AlGaB2P4 (#8), (010) surface, t_film = 7.0 Å | r2SCAN meta-GGA | valence band maximum below the vacuum level: 5.7 eV
Sn4Sr (#63) | DFT (PBEsol) (remark: doubtful: it relaxed to a cell whose proportions differ from the given one's by over 8%) | density of states within about 0.2 eV of the Fermi energy: 0.541 states/eV per atom
Cs2RuCl5Br (I4mm), neutral Br vacancy, 36-atom cell | WC | density of states within about 0.4 eV of the Fermi energy: 0.489 states/eV per atom | spin polarization near the Fermi level: -85.04 % | net spin magnetic moment per cell: 6.994 μ_B | largest on-site spin moment: 1.320 μ_B
Al2Pd3Y (#194), Zn_{Pd} center (4-fold site), 1-in-24 replacement | DFT (PBEsol) | density of states within about 0.4 eV of the Fermi energy: 0.433 states/eV per atom
NbSi (#198), neutral H_{i} center, 32 atoms per supercell | r2SCAN meta-GGA | greatest distance moved by any host atom: 0.112 Å
MnY6As2 (#157), Ga_{As} center, 1-in-6 replacement | MACE-MPA-0 (machine-learned potential) | substitution energy: 1.6 eV
HfTlS2Cl (#11) | r2SCAN meta-GGA | computed smallest valence-to-conduction band gap at the same k-point: 1.745 eV
W5Nb4 (#139), (100) surface, t_film = 14.4 Å | r2SCAN+D3(BJ)-ATM | work function φ: 3.9 eV
MgAc2NiO6 (Fm-3m) | HSE06 hybrid DFT | computed largest Eg near the Fermi energy: 2.365 eV | computed E_LUMO − E_HOMO: 2.365 eV
yttrium hexaboride (#221), Ba_{Y} center, 1-in-4 replacement | N12 | density of states within about 0.4 eV of the Fermi energy: 0.113 states/eV per atom
HgKSe (#12), (001) surface, t_film = 7.2 Å | HSE06@PBE | computed bandgap energy: 1.5 eV
Ga2NP (#8), neutral Li_{i} center, 24-atom supercell, referenced to the pure elements | DFT (PBEsol) | ΔEf: 0.3 eV